Task: estimate the rev-vdW-DF2 result for the reaction RhF* → Rh* + F* on Rh(111) precovered with 11.9 Zn per nm² (1.01 nm² cell) (remark: this method missed its lab check on clean surfaces' barriers).
Answer: Ea from the adsorbed reactant 0.15 eV and change in transition-state energy from the clean surface, with both energies relative to the gas -2.02 eV

Q: What does r²SCAN give for a Zn atom (bonded to 4 O; 2.38 Å from the defect) at interstitial H (charge +1; as a hydroxyl; nearest metals Zn at 2.4 Å, Ga at 2.5 Å, Ga at 2.5 Å, In at 2.7 Å and In at 2.8 Å) in a-In–Ga–Zn–O with cation ratio In:Ga:Zn = 1:4:1 (remark: such values missed their lab check; a learned potential made the glass)?
A: The C_Q(⁶⁷Zn) is -15.0 MHz and the quadrupolar asymmetry is 0.43.

Q: What does rev-vdW-DF2//r²SCAN+rVV10 give for the etch step *NiBr + *Br → NiBr2(g) (the Ni is an adatom, and takes Br from the terrace) on Ni(111) with a terrace Br coverage of 1.2 nm⁻² (A = 0.83 nm² per surface cell) (remark: not checked against measurements)?
A: The reaction energy to the adsorbed products, before desorption is -0.15 eV.

Task: estimate the optB86b-vdW on r²SCAN geometries result for Ag solute in C1 Mo2 (space group No. 60) (rich limits from the elemental reference phases or the onset of spontaneous vacancy formation, neglecting secondary compound phases) (remark: the same calculation in r2SCAN missed its lab check).
Answer: Mo-rich equilibrium activation enthalpy of diffusion via V_Mo, with its most stable site as the zero of energy 5.25 eV and equilibrium Ea for Mo-vacancy-assisted diffusion from the ground-state site, C-rich 4.97 eV

Q: What does ωB97M-V/SMD//B3LYP-D4 with no outer waters give for [V(H2O)6]³⁺ + NO3⁻ ⇌ [V(NO3)(H2O)5]²⁺ + H2O in water (ligand, in any protonation state: nitrate) (remark: this method missed its lab check; the method's mean absolute error on like measurements is 9.3 log units)?
A: The log10 of the stability constant at 25 °C is 4.6 and the standard Gibbs energy of reaction (ΔrG°) at 25 °C is -26.1 kJ mol⁻¹.

Task: estimate the r²SCAN+rVV10 result for the reaction O-Sn(NMe2)3* + O → O-SnO(NMe2)2* + NMe2 (ligand's substitution by a radical; following O-H* + Sn(NMe2)4 → O-Sn(NMe2)3* + HNMe2; the grafted Sn is bonded to one O and one OH of the surface) on hydroxylated rutile SnO2(110) with 4.7 terminal and 4.7 bridging OH groups per nm² (lateral cell area of 1.29 nm²) (remark: not checked against measurements; sensitive to the slab's thickness; the starting surface has a lower form).
Answer: E(separated products) − E(separated reactants) -1.69 eV

Task: estimate the B3LYP-D4/C-PCM result for the fourth transition state in the aqueous cleavage of the Si-N bond of Si(NH2)2(OH)-NHSiH3 (a cluster model of silicon nitride) by H3PO4 (2 further explicit waters, etchant at 1 mol/L, associative path; at this point: Si-N breaks).
Answer: length of the Si–N bond to the leaving group 3.279 Å and imaginary frequency magnitude 60 cm-1

Q: What does ωB97X-D3(BJ) give for the gas-phase ligand exchange SiHCl3 + BBr3 → SiBrCl3 + BHBr2?
A: The ΔSr(T = 298 K, P = 1 bar) is 7.0 J/(mol K) and the zero-point vibrational energy contribution to the heat of reaction is 1.1 kJ mol⁻¹.

Q: What does TASK on r²SCAN geometries give for GaAs (F-43m) with Hg on 1.56% of the Ga sites (3.4×10²⁰ cm⁻³) (periodic array of neutral dopants, at the undoped r2SCAN lattice, no spin-orbit coupling) (remark: not checked against measurements)?
A: The Fermi-surface band velocity as a fraction of the undoped band's, corrected for folding by the dopant superlattice is 0.91, the Fermi-surface spectral weight of the unfolded band is 76 %, the projection of the band onto Hg atoms at the Fermi surface is 5.4 % and the fraction of the band on the replaced host atom prior to doping, at the Fermi surface is 0.4 %.

Task: estimate the r²SCAN+rVV10//rev-vdW-DF2 result for Pt(111) with adsorbed CH3C(CH3)O (remark: the same calculation in rev-vdW-DF2 missed its lab check).
Answer: adsorption energy, with more negative values meaning stronger binding -0.88 eV and formation energy referenced to gas-phase CH4, H2O and H2 2.35 eV

Q: What does LAK ΔSCF on r²SCAN geometries give for an In atom (with a share of the trapped electrons; neighbours O at 2.02, 2.09 and 2.23 Å; nearest metal Ga at 2.69 Å; 1.57 Å from the defect) at an O vacancy holding one H (charge -1; as H on metal; the missing O was bonded to 3 In and 1 Ga; nearest metals In at 1.6 Å, Ga at 1.7 Å, In at 2.4 Å, In at 2.4 Å and Ga at 3.6 Å) in amorphous ternary oxide containing indium and gallium in a mole ratio of 1 to 1 (remark: not checked against measurements; a learned potential made the glass; metals trap two of the electrons, and in HSE06 such forms are almost never as stable as charge +1; without the cell's charged background, about 0.2 eV higher per unit of positive charge)?
A: The In 3d binding energy relative to the average for indium in the defect-free film is -0.12 eV.

Task: estimate the binary-encounter-Bethe (BEB) theory on Hartree-Fock orbitals with an ωB97M-V threshold result for gaseous Al(nPr)Cl2 (name: dichloro(propyl)aluminium) (remark: this method missed its lab check).
Answer: peak electron-impact TICS 16.5 Å²

Q: What does rev-vdW-DF2 give for the reaction MoO2Cl2* → MoOCl2* + O* on Si-terminated tetragonal MoSi2(112) precovered with 4.0 N(CH3)2 per nm² (1.24 nm² cell) (remark: this method missed its lab check on clean surfaces' barriers; the surface itself rearranges; it may split as it lands)?
A: The Ea from the adsorbed reactant is 0.28 eV.

Q: What does HSE give for the complex formed by a S atom occupying a N lattice site and a Sn atom occupying a Ga lattice site in Ga1 N1 (total magnetization (μB): 0 for q = +2, 1 for q = +1, metastable minimum for q = +2) (remark: the pair isn't bound at some charges; such values missed their lab check)?
A: The lattice relaxation energy in charge state +2, starting from the relaxed structure of charge state +1 is 0.88 eV, the electron–phonon coupling strength (Huang–Rhys factor) in charge state +2, from the geometry of charge state +1 is 32, the effective phonon energy ħΩ in charge state +2, along the +2/+1 configuration coordinate is 24 meV, the effective phonon energy ħΩ in charge state +1, along the +2/+1 configuration coordinate is 24 meV and the PL FWHM (0 K, hole capture, initial charge +1) is 0.42 eV.

Q: What does r²SCAN give for C on Si's site with added H near the interface of SiO2 on the polar faces of 4H-SiC (6.4 Å into the 4H-SiC from interface 2, the C face, (000-1), of 4H-SiC against SiO2) (remark: one site in one model; not checked against measurements)?
A: The binding energy (positive if bound) relative to interstitial H 7.0 Å into the 4H-SiC, Fermi level at the CBM of 4H-SiC is 0.90 eV.

Q: What does PBEsol on r²SCAN+rVV10 geometries give for a shorted capacitor of wurtzite Al0.67Sc0.33N (0001) on W(110) and under Al(111) (8 cation planes thick, ordered alloy with zigzag chains of the rarer cation, bcc W and fcc Al strained to fit the film, abrupt single-domain model, polarized away from the top interface) (remark: not checked against measurements; an electrode reconstructed)?
A: The out-of-plane internal field E_int in the film (positive if parallel to the polarization) is 2.6 MV/cm.

Task: estimate the transition-state theory on RPBE//r²SCAN+rVV10 result for the etch step (*N)2SiF2 + CH3F(g) → (*N)SiF3 + *N(CH3) (CH3F breaking the Si-N back bond; once the site has reacted with 1 HF; the site also has a dative bond to *NH2) on β-Si3N4(0001) at surface densities of 6.0 F nm⁻² and 6.0 NH nm⁻² (1.50 nm² slab model) (remark: r2SCAN+rVV10 missed its lab check on barriers).
Answer: log10 of the rate of passage through the TS in s⁻¹ per free site from the gas-phase reactant at 1 Torr and 25 °C -47.4, log10 of the rate of passage through the TS in s⁻¹ per free site from the gas-phase reactant at 1 Torr and 250 °C -26.5 and log10 of the rate of passage through the TS in s⁻¹ per free site from the gas-phase reactant at 1 Torr and 600 °C -15.2

Q: What does r²SCAN+rVV10 on r²SCAN geometries give for an extra Mo atom in amorphous Al2SiO5 (Fermi level at mid-gap) (remark: not checked against measurements; a learned potential made the glass; a higher charge may be more stable)?
A: The energetically favoured charge state is 2 e.

Q: What does HSE06 (relaxed in HSE06) give for F on O's site in amorphous In-Ga-Zn oxide (In:Ga:Zn = 1:1:4) (at an O site originally bonded to Zn at 1.91 Å, Zn at 1.95 Å, Zn at 1.96 Å, In at 2.18 Å) (remark: a learned potential made the glass; not checked against measurements; one site in one model)?
A: The Fermi level, counted upwards from the conduction band minimum, at which the ion takes two electrons and parts into a neutral O vacancy and a distant ion (charge +1) is 0.65 eV.

Q: What does r²SCAN give for a Ga atom (bonded to 4 O; 3.73 Å from the defect) at an O vacancy (charge +2; the missing O was bonded to 1 In and 2 Ga; nearest metals Ga at 2.1 Å, Ga at 2.4 Å, In at 2.5 Å, Ga at 3.6 Å and Ga at 3.6 Å) in amorphous ternary oxide containing indium and gallium in a mole ratio of 1 to 5 (remark: not checked against measurements; a learned potential made the glass; includes a lasting rearrangement of the glass; without the cell's charged background, about 0.2 eV higher per unit of positive charge; with the core hole its sign may differ)?
A: The initial-state Ga 1s core-level binding energy shift relative to the Ga average in the defect-free film is -0.17 eV and the initial-state Ga 1s core-level binding energy shift relative to the same atom in the defect-free structure is 0.03 eV.

Q: What does rev-vdW-DF2 give for Ir(C2H4)2Cp adsorbed on Ir(211) precovered with 7.7 O per nm² (1.82 nm² cell) (remark: this method missed its lab check on clean surfaces; it binds differently on the clean surface)?
A: The change in E_ads with respect to the pristine surface (positive = less strongly bound) is 2.95 eV.

Q: What does HSE give for wurtzite Al0.67Sc0.33N co-doped with Ca (8.33% of cation sites) and Ti (8.33% of cation sites) (zero pressure, one Al24Sc16Ti4Ca4N48 SQS) (remark: the same calculation in r2SCAN+rVV10 missed its lab check)?
A: The high-frequency dielectric constant perpendicular to the c axis is 5.07 and the high-frequency dielectric constant parallel to the c axis is 5.34.

Task: estimate the PBEsol ΔSCF on r²SCAN geometries result for the complex formed by a F atom occupying a S lattice site and a P atom occupying a S lattice site in molybdenite (MoS2) (space group No. 194) (2H polytype, at the measured lattice, charge 0, atom: F with 3 Mo at 2.20 to 2.23 Å and 1 S at 2.80 Å, part of the defect) (remark: such values missed their lab check, which had only other elements).
Answer: F 1s core-level binding energy shift relative to substitutional F on the S site in charge state -1 2.01 eV

Task: estimate the transition-state theory with Eckart tunneling on ωB97M-V//ωB97X-D3(BJ) result for the gas-phase protolysis Pt(MeCp)(CH3)Cl2 + HCl → Pt(MeCp)Cl3 + CH4 (remark: this method missed its lab check on rates).
Answer: log10(k∞/cm³ molecule⁻¹ s⁻¹) at 100 °C -36.7, log10(k∞/cm³ molecule⁻¹ s⁻¹) at 200 °C -31.8, log10(k∞/cm³ molecule⁻¹ s⁻¹) at 300 °C -28.6 and log10(k∞/cm³ molecule⁻¹ s⁻¹) at 400 °C -26.3

Q: What does r²SCAN give for the complex formed by a Sr atom occupying a Hf lattice site and a F interstitial in monoclinic HfO2 (space group No. 14) (charge state -3)?
A: The O QTAIM charge (single atom, 3.0 Å from the defect centre, lower-valued of 2 site types there) is -1.36 e, the Bader charge on a single O atom at 3.0 Å from the defect centre, the higher of 2 distinct values there is -1.30 e, the atoms-in-molecules (AIM) charge of one oxygen atom 3.2 Å from the defect's center is -1.35 e, the atoms-in-molecules (AIM) charge of one hafnium atom 3.2 Å from the defect's center is 2.66 e, the atoms-in-molecules (AIM) charge of one oxygen atom 3.3 Å from the defect's center is -1.34 e and the atoms-in-molecules (AIM) charge of one oxygen atom 3.4 Å from the defect's center is -1.33 e.

Task: estimate the r²SCAN ΔSCF on r²SCAN+rVV10 geometries result for a Ru atom (bonded to 4 O) of intact adsorbed RuO4 on Si0.5Ge0.5(100) slab with one Si-bound OH and one Ge-bound H per dimer, alternating between the two sides of the row (adsorbed at a surface density of 0.82 × 10¹⁴ per cm²) (remark: not checked against measurements; one random arrangement of the alloy; at best metastable, as a reacted form is lower; a bond of the surface opens; less sure for a transition metal in a compound).
Answer: Ru 3d5/2 XPS shift due to initial-state effects, relative to Ru with 4 bonded O neighbors in RuO4 vapor -3.79 eV

Task: estimate the TASK on r²SCAN+rVV10 geometries result for a short-circuited metal-insulator-metal stack (metal: Mo(110), insulator: wurtzite Al0.67Sc0.33N(0001)) (8 cation planes thick, ordered alloy with zigzag chains of the rarer cation, bcc Mo strained to fit the film, abrupt single-domain model, with 1/3 N removed and 1/3 O added for each outermost cation at its top interface, at the top electrode) (remark: the same calculation in r2SCAN+rVV10 missed its lab check; includes any change in the interface's bonding).
Answer: change in electron Schottky barrier height on polarization reversal (P away from minus toward the electrode) 0.22 eV

Task: estimate the rev-vdW-DF2 result for an ordered monolayer of C6H6O (R-OH → RO* + H*, R = phenyl, H* on a surface anion) on bare RuO2(110) (2.55 molecules per nm², 1 per cell) (remark: not checked against measurements; r2SCAN+rVV10's magnetism here may be an artefact; without spin, though the layer may be magnetic).
Answer: reaction energy per molecule relative to the uncoated surface and gas-phase molecules (negative = favorable) -2.44 eV and energy change per unit area on reaction of the gas with the uncoated surface (negative if energy is released) -6.2 eV/nm²

Task: estimate the HSE result for the Ge dangling bond backed by Si_2Ge, with added F, in the interface region of SiO2 on a strain-relaxed Si0.75Ge0.25(001) substrate (in the Si0.75Ge0.25, 0.9 Å away from interface 1) (remark: one site in one model; the site was built around H, so may be tight; a lower structure may be missing; the passivant doesn't stay bonded at the defect; the defect moves or rebonds away from this site; not checked against measurements).
Answer: fluorine binding energy (positive when bound, relative to the free atom) for a charge-conserving reaction at q = -1 3.59 eV

Q: What does r²SCAN+rVV10//rev-vdW-DF2 give for the reaction ZrCl4* + AlCl2* → AlCl3* + ZrCl3* on Al-terminated D023-ZrAl3(110) (remark: the same calculation in rev-vdW-DF2 missed its lab check; close to its periodic image, so may depend on the cell's size)?
A: The activation barrier from reactants adsorbed at infinite separation is 0.58 eV.

Q: What does rev-vdW-DF2 on r²SCAN+rVV10 geometries give for one HCl molecule in GeSe2 in non-crystalline form (lowest-energy site in one cell, centered 1.82 Å from the nearest atom of the pristine glass, shortest contact H–Se 2.30 Å) (remark: not checked against measurements; a learned potential made the glass; counted from a lower form of the glass)?
A: The energy of solution from the gas phase (negative if energetically favourable) is -0.44 eV.

Q: What does r²SCAN-D4//ωB97X-D3(BJ) give for the gas-phase ligand exchange Ru(acac)2(CO)2 + AlH3 → RuH(acac)(CO)2 + AlH2(acac) (acac: acetylacetonate) (remark: not checked against measurements)?
A: The enthalpy change of the reaction at 298 K is -196.7 kJ mol⁻¹.